DFT results

hydroxyl-covered monoclinic HfO$_{2}$($\bar{1}$11) with OH densities of 2.3 nm⁻² (terminal) and 2.3 nm⁻² (bridging), C atom (in C12H14Hf; bonded to 3 H and C; 1.1 Å above the adsorbate-free surface's top heavy atom) of the adsorbed product of the step O-H* + O-Hf(MeCp)2(OMe)* → (O)2Hf(MeCp)2* + MeOH (earlier: Hf(MeCp)2Me(OMe) binds at O-H and loses Me as CH4), coverage = 0.76/nm2 / PBEsol ΔSCF on r2SCAN+rVV10 geometries (remark: not checked against measurements; the product may have lower forms) / core-level C 1s binding-energy shift (relative to C bonded to 3 H and C in gaseous Hf(MeCp)2Me(OMe)): -0.30 eV
Ir(111), with a quarter layer of O in fcc hollows (2×2), C atom (bonded to 3 H and C) of intact adsorbed HNEtMe, coverage 0.98 per nm² / PBEsol ΔSCF on r2SCAN+rVV10 geometries (remark: not checked against measurements; the hole is probably overscreened in this small cell) / core-level C 1s binding-energy shift (relative to C bonded to 3 H and C in gaseous HNEtMe, after adding the adsorbate-free surface's work function): 0.13 eV
bare Ta(110), C atom (in C3H9Si; bonded to 3 H and Si, and to Ta of the surface; one of 2 alike) of reacted SiMe3Cl (split into C3H9Si (on Ta) and Cl (on Ta)), coverage 0.81 per nm² / RPBE ΔSCF on r2SCAN+rVV10 geometries (remark: not checked against measurements; other products may be lower) / core-level C 1s binding-energy shift (relative to C bonded to 3 H and Si in gaseous SiMe3Cl, after adding the adsorbate-free surface's work function): -1.49 eV
uncovered (111) face of platinum, C atom (bonded to 3 H and Si; one of 3 alike) of intact adsorbed SiMe3(NMe2), coverage = 0.94/nm2 / PBEsol ΔSCF on r2SCAN+rVV10 geometries (remark: not checked against measurements) / core-level C 1s binding-energy shift (relative to C bonded to 3 H and Si in gaseous SiMe3(NMe2), after adding the adsorbate-free surface's work function): -0.30 eV
clean NiSi(010) slab (Miller indices referred to the Pnma cell with b shortest), C atom (bonded to 3 H and B, and to Si of the surface) of intact adsorbed BMe3, coverage = 0.89/nm2 / RPBE ΔSCF on r2SCAN+rVV10 geometries (remark: not checked against measurements; the thin slab distorts; the surface is metastable, as it has a lower form) / core-level C 1s binding-energy shift (relative to C bonded to 3 H and B in gaseous BMe3, after adding the adsorbate-free surface's work function): -0.95 eV
uncovered (111) face of palladium, C atom (bonded to H, O and 2 C) of intact adsorbed iPrOH, coverage = 0.95/nm2 / RPBE ΔSCF on r2SCAN+rVV10 geometries (remark: not checked against measurements) / core-level C 1s binding-energy shift (relative to C bonded to H, O and 2 C in gaseous iPrOH, after adding the adsorbate-free surface's work function): -0.81 eV
α-cristobalite SiO$_{2}$ (101) with silanol number α$_{OH}$ = 4.9 nm⁻² (single silanols), C atom (in a molecule with no bond to the surface; bonded to 3 H and Si; one of 3 alike) of intact adsorbed SiMe3(OMe), coverage = 0.61/nm2 / r2SCAN ΔSCF on r2SCAN+rVV10 geometries (remark: not checked against measurements) / core-level C 1s binding-energy shift (relative to C bonded to 3 H and Si in gaseous SiMe3(OMe)): -0.03 eV
uncovered (111) face of copper, C atom (bonded to 2 H, C and Zn; one of 2 alike) of intact adsorbed ZnEt2, coverage = 0.67/nm2 / RPBE ΔSCF on r2SCAN+rVV10 geometries (remark: not checked against measurements; at best metastable, as a reacted form is lower) / core-level C 1s binding-energy shift (relative to C bonded to 2 H, C and Zn in gaseous ZnEt2, after adding the adsorbate-free surface's work function): -1.77 eV
amorphous InGaZnO$_{4}$ surface at a coverage of 6.9 OH per nm², C atom (in C4H13N2OSn; bonded to 3 H and N; C-N 1.48 Å; one of 2 alike) of the adsorbed product of the step O-Sn(NMe2)3* + H2O → O-Sn(NMe2)2(OH)* + HNMe2 (earlier: Sn(NMe2)4 binds at O-H and loses NMe2 as HNMe2), coverage = 0.86/nm2 / PBEsol ΔSCF on r2SCAN+rVV10 geometries (remark: not checked against measurements; one small patch, and a learned potential made the glass; the surface is metastable, as it has a lower form; the product may have lower forms) / core-level C 1s binding-energy shift (relative to C bonded to 3 H and N in gaseous Sn(NMe2)4): -0.81 eV
(100)-oriented Si$_{0.5}$Ge$_{0.5}$ with a bare surface (tilted dimers, p(2×2) superstructure), C atom (in C2H5; bonded to 3 H and C) of reacted GaEt3 (split into C4H10Ga (on Ge) and C2H5 (on Si)), coverage = 0.82/nm2 / r2SCAN ΔSCF on r2SCAN+rVV10 geometries (remark: not checked against measurements; one random arrangement of the alloy; other products may be lower) / core-level C 1s binding-energy shift (relative to C bonded to 3 H and C in gaseous GaEt3): -0.93 eV / initial-state part of the C 1s shift (relative to C bonded to 3 H and C in gaseous GaEt3): 0.83 eV / final-state (screening) part of the C 1s shift (relative to C bonded to 3 H and C in gaseous GaEt3): -1.76 eV
uncovered (110) face of tungsten, C atom (in C2H4; bonded to 2 H and C, and to 3 W of the surface) of the adsorbed product of the step Et* → CH2=CH2* + H* (earlier: Et is adsorbed alone), coverage = 0.88/nm2 / RPBE ΔSCF on r2SCAN+rVV10 geometries (remark: not checked against measurements; the product may have lower forms) / core-level C 1s binding-energy shift (relative to C bonded to 3 H and C in gaseous C2H6, after adding the adsorbate-free surface's work function): -1.37 eV
bare Rh(111), C atom (in C10H10Co2O4; bonded to O and Co, and to 3 Rh of the surface) of reacted dicobalt hexacarbonyl tert-butylacetylene (split into C10H10Co2O4 (on Rh) and 2 × CO (on Rh)), coverage 1.01 per nm² / RPBE ΔSCF on r2SCAN+rVV10 geometries (remark: not checked against measurements; other products may be lower) / core-level C 1s binding-energy shift (relative to C bonded to O and Co in gaseous CCTBA, a mean over 6 such atoms, after adding the adsorbate-free surface's work function): -2.47 eV
uncovered (110) face of molybdenum, C atom (bonded to H and 2 C, and to 3 Mo of the surface) of intact adsorbed MgCp2, coverage = 0.89/nm2 / PBEsol ΔSCF on r2SCAN+rVV10 geometries (remark: not checked against measurements; partly dissociated, with a bond stretched by over 18%) / core-level C 1s binding-energy shift (relative to C bonded to H, 2 C and Mg in gaseous MgCp2, after adding the adsorbate-free surface's work function): -0.26 eV
cubic indium phosphide in No. 216, substitutional C impurity at the P site next to a substitutional Se impurity at the P site, charge 0, atom: C with 4 In at 2.20 to 2.24 Å, part of the defect / PBEsol ΔSCF on r2SCAN geometries (remark: such values missed their lab check; one k-point can split like atoms by about 0.3 eV) / core-level C 1s binding-energy shift (relative to C on P's site at charge -1): 0.28 eV
beta-Ga$_{2}$O$_{3}$ (010) (clean surface), C atom (in C4H12NSi; bonded to 3 H and N; 2.5 Å above the adsorbate-free surface's top heavy atom) of reacted SiMe2(NMe2)2 (split into C4H12NSi (on Ga and O) and C2H6N (on Ga)), coverage = 0.73/nm2 / HSE06 ΔSCF on r2SCAN+rVV10 geometries (remark: not checked against measurements; the surface is metastable, as it has a lower form; other products may be lower) / core-level C 1s binding-energy shift (relative to C bonded to 3 H and N in gaseous SiMe2(NMe2)2): 1.08 eV
(111)-oriented bixbyite Y$_{2}$O$_{3}$ with a bare surface, C atom (in C5HF6O2; bonded to 3 F and C; one of 2 alike) of reacted hexafluoroacetylacetone (enol) (split into C5HF6O2 (on Y) and H (on O)), coverage = 0.52/nm2 / PBEsol ΔSCF on r2SCAN+rVV10 geometries (remark: not checked against measurements; other products may be lower; less sure, as electrons probably drifted into a level that the hole pulls down) / core-level C 1s binding-energy shift (relative to C bonded to 3 F and C in gaseous Hhfac, a mean over 2 such atoms): -1.04 eV
hydroxylated monoclinic ZrO$_{2}$($\bar{1}$11) surface (4.5 bridging OH/nm²), C atom (bonded to 3 H and C) of intact adsorbed BuOH, coverage = 0.75/nm2 / PBEsol ΔSCF on r2SCAN+rVV10 geometries (remark: not checked against measurements; a bond of the surface opens) / core-level C 1s binding-energy shift (relative to C bonded to 3 H and C in gaseous BuOH): -0.72 eV
surface-hydroxylated (0001) α-Al$_{2}$O$_{3}$ (areal density of bridging OH = 15.3 nm⁻²), C atom (in a molecule with no bond to the surface; bonded to 2 H and 2 C; one of 2 alike) of intact adsorbed tricarbonyl(1,3-cyclohexadiene)ruthenium, coverage = 0.73/nm2 / HSE06 ΔSCF on r2SCAN+rVV10 geometries (remark: not checked against measurements) / core-level C 1s binding-energy shift (relative to C bonded to 2 H and 2 C in gaseous Ru(chd)(CO)3): -0.79 eV
bare In$_{0.5}$Ga$_{0.5}$As (110) substrate, C atom (bonded to H and 2 C; one of 3 alike) of intact adsorbed pyridine, coverage = 0.69/nm2 / HSE06 ΔSCF on r2SCAN+rVV10 geometries (remark: not checked against measurements; the alloy is an ordered stand-in; less sure, as electrons probably drifted into a level that the hole pulls down) / core-level C 1s binding-energy shift (relative to C bonded to H and 2 C in gaseous pyridine, a mean over 3 such atoms): -0.44 eV
uncovered (111) face of aluminum, C atom (in CH3; bonded to 3 H, and to Al of the surface) of the adsorbed product of the step AlMe3 → AlMe2* + Me*, coverage = 0.91/nm2 / r2SCAN ΔSCF on r2SCAN+rVV10 geometries (remark: not checked against measurements; the product may have lower forms) / core-level C 1s binding-energy shift (relative to C bonded to 3 H and Al in gaseous AlMe3, after adding the adsorbate-free surface's work function): -2.29 eV / initial-state part of the C 1s shift (relative to C bonded to 3 H and Al in gaseous AlMe3, after adding the adsorbate-free surface's work function): 0.28 eV / final-state (screening) part of the C 1s shift (relative to C bonded to 3 H and Al in gaseous AlMe3, after adding the adsorbate-free surface's work function): -2.57 eV
beta-Si$_{3}$N$_{4}$ (10$\bar{1}$0) (clean surface), C atom (in C6H6N; bonded to H and 2 C, and to Si of the surface) of reacted aniline (split into C6H6N (on Si) and H (on N)), coverage = 0.76/nm2 / r2SCAN ΔSCF on r2SCAN+rVV10 geometries (remark: not checked against measurements; other products may be lower; less sure, as electrons probably drifted into a level that the hole pulls down) / core-level C 1s binding-energy shift (relative to C bonded to H and 2 C in gaseous aniline, C-C 1.39 to 1.40 Å): 1.60 eV / final-state (screening) part of the C 1s shift (relative to C bonded to H and 2 C in gaseous aniline, C-C 1.39 to 1.40 Å): -1.17 eV
bare TiN (100) substrate, C atom (bonded to H, 2 C and Mg; one of 6 alike) of intact adsorbed MgCp2, coverage = 0.86/nm2 / RPBE ΔSCF on r2SCAN+rVV10 geometries (remark: not checked against measurements; partly dissociated, with a bond stretched by over 18%; the hole is probably overscreened in this small cell; a charge-transfer final state, so the main line may lie higher) / core-level C 1s binding-energy shift (relative to C bonded to H, 2 C and Mg in gaseous MgCp2, after adding the adsorbate-free surface's work function): -1.95 eV
Ru(0001)-(2×2) with 0.25 ML of O in hcp sites, C atom (in C13H17HfO; bonded to 3 H and C; 1.7 Å above the adsorbate-free surface's top heavy atom) of reacted Hf(MeCp)2Me(OMe) (split into C13H17HfO (on O) and CH3 (on Ru)), coverage = 0.57/nm2 / RPBE ΔSCF on r2SCAN+rVV10 geometries (remark: not checked against measurements; other products may be lower) / core-level C 1s binding-energy shift (relative to C bonded to 3 H and C in gaseous Hf(MeCp)2Me(OMe), after adding the adsorbate-free surface's work function): -0.90 eV
amorphous Ta$_{2}$O$_{5}$ surface at a coverage of 4.7 OH per nm², C atom (in C3H7AlO; bonded to H, O and 2 C) of the adsorbed product of the step O-H* + O-AlMe(OiPr)* → (O)2Al(OiPr)* + CH4 (earlier: AlMe2(OiPr) monomer binds at O-H and loses Me as CH4), coverage = 0.79/nm2 / PBEsol ΔSCF on r2SCAN+rVV10 geometries (remark: not checked against measurements; one small patch, and a learned potential made the glass; the surface is metastable, as it has a lower form; the product may have lower forms) / core-level C 1s binding-energy shift (relative to C bonded to H, O and 2 C in gaseous AlMe2(OiPr)): -0.81 eV